Calculated properties

Calculations on B on Si's site next to Pt on Si's site in diamond cubic Si (space group Fd-3m) (charge 0, spin 1/2, about C3v symmetry, nucleus: Si with 3 Si at 2.37 to 2.39 Å and 1 Pt at 2.38 Å, 3.9 Å from the atom with the most spin, mean of 3 alike) with r2SCAN on HSE06 geometries (remark: the isotropic part lacks core polarization) yield an isotropic ²⁹Si hyperfine coupling a of -15.0 MHz and an axial ²⁹Si hyperfine coupling b (A∥ = a + 2b) of -2.88 MHz.